DFT results

| formula | space group | method | root-mean-square displacement of Au along one axis at 298 K by r2SCAN [Å] |
|---|---|---|---|
| CdAu<sub>3</sub> | #221 | r2SCAN, harmonic | 0.110 |